Computed values

r2SCAN+U run on Li3MnF6 [#1] finished: calculated bandgap energy = 1.85 eV
DFT-r2SCAN run on Cu6Zn6Ge [I4/mmm] finished: E_form = -0.04 eV atom⁻¹
DFT-HSE06 run on Na6BaCa3Nb2P8 [#164] finished: calculated smallest direct gap = 1.29 eV, density ρ = 2.80 g cm⁻³, formation energy with respect to competing phases = 70 meV per atom
DFT-r2SCAN run on Ga2Al3SI9 [#1] finished: net magnetization = 0.00 μB per atom
DFT-HSE06 run on RuOsAl4 [#22] finished: calculated bandgap energy = 0.89 eV
DFT-r2SCAN run on Y3As2Se [Immm], spin-orbit: if heavy finished: phonon-limited resistivity at 300 K along the most conductive direction (r2SCAN, with any spin-orbit correction) = 16.32 μΩ cm, r2SCAN electrical resistivity anisotropy ratio (max/min, including any SOC correction) = 1.07, electrical resistivity due to phonon scattering at 77 K in the Ziman approximation, using r2SCAN with any correction for spin-orbit interaction = 2.40 μΩ cm, d ln ρ_e-ph/dT at T = 300 K (r2SCAN, SOC-corrected where applicable) = 0.365 % per K, τ_Drude (300 K, r2SCAN, SOC-corrected where applicable) = 15.9 fs, Drude plasma frequency from r2SCAN, SOC-corrected where applicable = 4.26 eV
DFT-r2SCAN run on YSc3V2B12 [#191] finished: cell volume per atom = 9.5 A^3/atom
DFT-r2SCAN run on rutile-type iridium oxide(210) slab finished: work function φ = 5.73 eV